Calculated properties

Sn2Ge8SeS5Te4 (Amm2) was studied in PET-MAD-S 1.6 (machine-learned potential) (remark: doubtful: the cell and its end members may not have kept one structure), where its alloy formation enthalpy from the I4mm parent compounds SnGe₄Se₃Te₂ and SnGe₄S₃Te₂ equals -0.447 meV/atom.